r2SCAN+rVV10 run on CdF2(111), top Cd atom (originally bonded to 7 F) carrying 1 H (the surface has 1 F fewer), 1.50 nm² cell (remark: a state may be metastable) finished: Bader charge q of the cadmium atom = 1.39 e, outward displacement of the Cd atom = 0.05 angstrom, minimum bond length of the Cd atom to the surface = 2.35 angstrom, number of bonds anchoring the cadmium atom to the surface that remain = 6